First-principles data

Compound	System	Method	Remark	Energy relative to AbBcBbA BcCaCcB stacking [meV per unit cell]	Vertical distance between the nearest atomic planes of adjacent layers [angstrom]
a parallel bilayer of MoSi2N4 in AbBcBbA AbBcBbA stacking	at -4% biaxial strain, sites lettered from the bottom, anions in capitals	rev-vdW-DF2	not checked against measurements	44.33	3.379